Within r²SCAN, Sr₂RhSn₈ (P4/mmm) is found to have a cell volume per atom of 26.3 A^3/atom. C₂₄H₁₈N₁₀O₁₀ (P1̄) was studied in r²SCAN+rVV10, where its cell volume per atom equals 9.7 A^3/atom.